Calculated properties

formula & space group & system & method & volume per atom [A^3/atom] \\
\hline
monoclinic Pb$_2$Ti$_3$O$_8$ & #11 & non-spin-polarized & r2SCANh & 14 \\
tetragonal RaZnBi$_2$ & #139 & - & r2SCAN+rVV10 & 33 \\
V(PO4)F & C2/c & - & r2SCAN+rVV10 & 11 \\
Sr2Ag3 & Cmcm & - & DFT (r2SCAN) & 29 \\